{"formula": "CH2CH adsorbed on IrAl(110) exposing both Al and Ir atoms", "xc": "RPBE//rev-vdW-DF2", "remark": "the same calculation in rev-vdW-DF2 missed its lab check", "formation energy ΔE_f with respect to gaseous CH4 and H2 [eV]": 2.39}
{"formula": "α-quartz SiO2", "sg": "#154", "case": "Mg_Si-H_i, net spin 0 μB at charge +1 and 1 μB at charge 0, in a metastable form at charge 0", "xc": "HSE06 + one-dimensional multiphonon theory", "remark": "it has rearranged away from the named sites; a lower electronic state was found; one vibration describes it poorly; from an extrapolated curve; other routes probably dominate; such values missed their lab check badly, and real capture can be far faster", "electron capture cross section by direct multiphonon emission at 300 K for the defect in charge state +1 [cm²]": 2.5e-15, "electron capture cross section by direct multiphonon emission at 150 K for the defect in charge state +1 [cm²]": 2.8e-15, "electron capture cross section by direct multiphonon emission at 450 K for the defect in charge state +1 [cm²]": 2.9e-15, "electron capture coefficient C_n at 300 K by direct multiphonon capture, initial charge state +1 [cm³/s]": 4.2e-08, "thermal activation energy of σ_n near 300 K, electron capture at q = +1 [eV]": 0.01}